We ran rev-vdW-DF2 on PH3_ads on copper (111) and found that its shortest bond from adsorbate P to surface Cu is 2.25 Å and its P-H bond length within the adsorbate is 1.42 Å. We ran r2SCAN+rVV10 on PH3 adsorbed on bare Cu2O(111) (coverage 0.81 per nm², intact) (remark: distant slab atoms move, so it may depend on the cell's size; the surface is metastable, as it has a lower form) and found that its shortest bond from adsorbate P to surface Cu is 2.13 Å and its largest change in P-H bond length on adsorption is -0.010 Å.